Calculated properties

* Au [Fm-3m], in shear on (110) along [001], other stresses relaxed: DFT-r2SCAN interatomic distance of the Au-Au neighbours stretched most by the load at 0% strain in shear 2.917 Å, interatomic distance of the Au-Au neighbours stretched most by the load at 1.4% strain in shear 2.931 Å, interatomic distance of the Au-Au neighbours stretched most by the load at 3.5% strain in shear 2.955 Å, interatomic distance of the Au-Au neighbours stretched most by the load at 7% strain in shear 3.004 Å